DFT results

| Crystal | System | Theory | Remark | Result |
|---|---|---|---|---|
| amorphous In-Ga-Zn oxide (In:Ga:Zn = 1:1:4) | O atom (bonded to 1 Ga and 2 Zn; 3.26 Å from the defect) at an O vacancy (charge +2; the missing O was bonded to 1 In and 2 Zn; nearest metals Zn at 1.9 Å, Zn at 2.2 Å, Zn at 2.6 Å, In at 3.0 Å and In at 3.4 Å) | HSE06 on r²SCAN geometries | such values missed their lab check; a learned potential made the glass | quadrupole coupling C_Q of ¹⁷O 3.96 MHz |
| amorphous In-Ga-Zn-O (In:Ga:Zn = 3:2:1) | O atom (bonded to 2 In and 1 Ga; 3.57 Å from the defect) at an O vacancy (charge +2; the missing O was bonded to 2 In and 1 Ga; nearest metals Ga at 2.1 Å, In at 2.4 Å, In at 2.4 Å, In at 3.5 Å and Ga at 3.7 Å) | r2SCAN | such values missed their lab check; a learned potential made the glass | quadrupole coupling C_Q of ¹⁷O 2.96 MHz; field-gradient asymmetry η 0.79 |
| amorphous In-Ga-Zn-O (In:Ga:Zn = 2:1:3) | O atom (bonded to 4 Zn; 2.93 Å from the defect) at interstitial H (charge -1; as H on metal; nearest metals Zn at 1.7 Å, Zn at 1.7 Å, Zn at 2.6 Å, Zn at 2.7 Å and Zn at 3.0 Å) | HSE06 on r²SCAN geometries | such values missed their lab check; a learned potential made the glass; usually not the lowest form at this charge; includes a lasting rearrangement of the glass | quadrupole coupling C_Q of ¹⁷O 1.37 MHz |
| indium zinc oxide (amorphous, 2 In per 1 Zn) | O atom (bonded to 2 In and 2 Zn; 3.12 Å from the defect) at an O vacancy (charge +2; the missing O was bonded to 3 In; nearest metals In at 2.3 Å, In at 2.7 Å, In at 2.8 Å, Zn at 2.9 Å and Zn at 3.0 Å) | LAK on r²SCAN geometries | such values missed their lab check; a learned potential made the glass; includes a lasting rearrangement of the glass | quadrupole coupling C_Q of ¹⁷O -1.51 MHz |
| indium zinc oxide (amorphous, 5 In per 1 Zn) | O atom (of a hydroxyl; neighbours In at 2.24 Å (which has 6 O), In at 2.30 Å (6 O), In at 2.32 Å (5 O); H at 0.973 Å; 0.97 Å from the defect) at interstitial H (charge -1; as a hydroxyl; nearest metals In at 2.6 Å, In at 3.0 Å, In at 3.0 Å, In at 3.3 Å and In at 3.3 Å) | LAK on r²SCAN geometries | such values missed their lab check; a learned potential made the glass; the structure isn't a minimum in HSE06; it may ionize in a larger cell; metals trap two of the electrons, and in HSE06 such forms are almost never as stable as charge +1; includes a lasting rearrangement of the glass | quadrupole coupling C_Q of ¹⁷O -7.04 MHz; field-gradient asymmetry η 0.23 |
| gallium zinc oxide (amorphous, 1 Ga per 2 Zn) | O atom (bonded to 2 Ga and 2 Zn; 2.79 Å from the defect) at an O vacancy holding one H (charge +1; as H on metal; the missing O was bonded to 1 Ga and 2 Zn; nearest metals Ga at 1.7 Å, Zn at 2.0 Å, Zn at 2.1 Å, Ga at 3.0 Å and Zn at 3.4 Å) | r2SCAN | such values missed their lab check; a learned potential made the glass | quadrupole coupling C_Q of ¹⁷O 2.51 MHz; field-gradient asymmetry η 0.36 |
| amorphous In-Ga-Zn-O (In:Ga:Zn = 3:1:1) | O atom (bonded to 3 In and 1 Zn at 1.95 to 2.21 Å), no defects, quench #6 | LAK on r²SCAN geometries | such values missed their lab check; a learned potential made the glass | quadrupole coupling C_Q of ¹⁷O -1.47 MHz |
| gallium zinc oxide (amorphous, 2 Ga per 1 Zn) | O atom (bonded to 3 Ga; 3.68 Å from the defect) at interstitial H (charge +1; as a hydroxyl; nearest metals Ga at 2.5 Å, Zn at 2.6 Å, Ga at 3.2 Å, Zn at 3.3 Å and Ga at 3.3 Å) | r2SCAN | such values missed their lab check; a learned potential made the glass; includes a lasting rearrangement of the glass | quadrupole coupling C_Q of ¹⁷O 6.32 MHz; field-gradient asymmetry η 0.37 |
| amorphous In-Ga-Zn-O (In:Ga:Zn = 1:4:1) | O atom (bonded to 1 In and 2 Ga; to 2 In and 2 Ga without the defect; 2.48 Å from the defect) at interstitial H (charge -1; as a hydroxyl; nearest metals Ga at 2.4 Å, In at 2.4 Å, Ga at 2.5 Å, Zn at 2.6 Å and Ga at 2.7 Å) | HSE06 on r²SCAN geometries | such values missed their lab check; a learned potential made the glass; metals trap two of the electrons, and in HSE06 such forms are almost never as stable as charge +1 | quadrupole coupling C_Q of ¹⁷O 5.11 MHz |
| indium zinc oxide (amorphous, 1 In per 3 Zn) | O atom (bonded to 4 Zn; 3.11 Å from the defect) at interstitial H (charge -1; as a hydroxyl; nearest metals Zn at 2.5 Å, Zn at 2.6 Å, Zn at 2.7 Å, Zn at 2.7 Å and In at 2.9 Å) | HSE06 on r²SCAN geometries | such values missed their lab check; a learned potential made the glass; it may ionize in a larger cell; metals trap two of the electrons, and in HSE06 such forms are almost never as stable as charge +1; includes a lasting rearrangement of the glass; the sign means little, as η is near 1 | quadrupole coupling C_Q of ¹⁷O 2.47 MHz |
| indium zinc oxide (amorphous, 1 In per 1 Zn) | O atom (bonded to 1 In and 3 Zn at 1.96 to 2.11 Å), no defects, quench #6 | r²SCAN with semicore states | such values missed their lab check; a learned potential made the glass | quadrupole coupling C_Q of ¹⁷O 1.85 MHz |
| amorphous In-Ga oxide (In:Ga = 1:2) | O atom (bonded to 2 In and 1 Ga; 3.06 Å from the defect) at interstitial H (charge -1; as a hydroxyl; nearest metals Ga at 2.5 Å, Ga at 2.6 Å, In at 2.6 Å, Ga at 2.8 Å and In at 2.8 Å) | LAK on r²SCAN geometries | such values missed their lab check; a learned potential made the glass; metals trap two of the electrons, and in HSE06 such forms are almost never as stable as charge +1; includes a lasting rearrangement of the glass | quadrupole coupling C_Q of ¹⁷O 5.82 MHz |